Calculated properties

Compound & Symmetry & Method & Result \\
\hline
cubic Np$_{3}$MgK$_{4}$O$_{12}$ & Im$\bar{3}$m, No. 229 & r²SCAN+U & sizes of spin moments (with spin-orbit coupling, Np) 0.94 μB \\
monoclinic Pt$_{4}$Pd$_{5}$Rh & C2/m, No. 12 & r2SCAN & sizes of spin moments (with spin-orbit coupling, Rh) 1.06 μB; sizes of spin moments (with spin-orbit coupling, Pd) 0.30 μB; sizes of spin moments (with spin-orbit coupling, Pt) 0.28 μB; net spin moment (with spin-orbit coupling) 3.55 μB per formula unit \\
monoclinic IrGdSr$_{2}$O$_{6}$ & P2$_{1}$/c, No. 14 & r2SCAN & sizes of spin moments (with spin-orbit coupling, Gd) 6.78 μB; sizes of spin moments (with spin-orbit coupling, Ir) 0.75 μB; net spin moment (with spin-orbit coupling) 5.20 μB per formula unit \\
hexagonal SnCo$_{2}$Sc & P6$_{3}$/mmc, No. 194 & r2SCAN & sizes of spin moments (with spin-orbit coupling, Co) 1.34 μB \\